First-principles data

Within r2SCAN on HSE06 geometries, a Mg–La defect pair (Mg_Hf–La_Hf) in ferroelectric orthorhombic hafnium dioxide (charge 0, spin 1/2, about C1 symmetry, nucleus: Hf with 7 O at 2.05 to 2.22 Å, 2.17 Å from the atom with the most spin) (remark: the electron may be partly the host's own) is found to have a net spin on the atom (in its Voronoi cell) of -0.013 electrons.
N on C's site next to S on C's site in 4H-SiC (space group P63mc) (4H polytype, charge 0, spin 1/2, on the hexagonal site of C and the quasi-cubic site of C, about Cs symmetry, nucleus: C with 4 Si at 1.89 to 1.90 Å, 3.56 Å from the atom with the most spin) was studied in r2SCAN on HSE06 geometries (remark: probably depends on the cell's size), where its net spin on the atom (in its Voronoi cell) equals 0.006 electrons.